Computed values

When a surface S atom (bonded to 3 Zn; accepting an H bond from O; 2.0 Å below the adsorbate-free surface's top heavy atom) beside reacted atomic O (turned into OH (with H from the slab, on S)) on zinc-blende ZnS(110), with one H2S for each top Zn, a third of them split into SH and H (coverage 0.82 per nm²) is calculated with r²SCAN on r²SCAN+rVV10 geometries (remark: the surface is metastable, as it has a lower form; other products may be lower), the ground-state partial charge on S from Bader analysis is -0.98 e and the Bader charge on S in the core-hole state, including the charge of the hole is -0.61 e.
When niobium on the molybdenum site (NbMo) in 2H-molybdenum disulfide (2H polytype, at the measured lattice, charge -1, atom: S with 2 Mo at 2.41 Å and 1 Nb at 2.44 Å, 2.4 Å from the defect) is calculated with r2SCAN, the ground-state q_Bader(S) is -0.71 e and the change in S Bader charge relative to the perfect crystal is -0.09 e.
When S trapped at a vacancy of Ti in Ti5Si3 (P63/mcm) (the lowest of the inequivalent Ti sites, S next to 5 Ti) is calculated with r2SCAN, the Bader charge on S is -1.36 e and the QTAIM atomic basin volume of S is 19.9 Å^3.
We ran r2SCAN on the sulfur–titanium complex (SO–TiHf) in monoclinic hafnium oxide (P2₁/c, monoclinic) (charge 0, on the O site with 4 Hf at 2.14 to 2.25 Å, atom: S with 1 Ti at 2.29 Å, 3 Hf at 2.48 to 2.49 Å and 6 O at 2.72 to 2.93 Å, part of the defect) and found that its ground-state q_Bader(S) is -1.06 e.
We ran r²SCAN on r²SCAN+rVV10 geometries on an S atom (in C2H6OSSb; bonded to H and Sb) of the adsorbed product of the step O-Sb(OEt)2* + H2S → O-Sb(OEt)(SH)* + EtOH (earlier: Sb(OEt)3 binds at O-H and loses OEt as EtOH) on α-cristobalite SiO₂(101) slab with single (Q3) silanols at a coverage of 4.9 nm⁻² (coverage 0.61 per nm²) (remark: the product may have lower forms) and found that its ground-state partial charge on S from Bader analysis is -0.39 e.
We ran r²SCAN on r²SCAN+rVV10 geometries on an S atom (in SH; bonded to H, and to 2 In of the surface) of the adsorbed product of the step OH* + H2S → SH* + H2O on hydroxylated (111) surface of bixbyite-type In₂O₃ with a bridging OH coverage of 3.4 nm⁻² (coverage 0.56 per nm²) (remark: the product may have lower forms) and found that its ground-state partial charge on S from Bader analysis is -0.47 e, its Bader charge on S in the core-hole state, including the charge of the hole is -0.31 e and its change in adsorbate Bader electron population from the ground state to the core-hole state (overestimates electron transfer) is 0.39.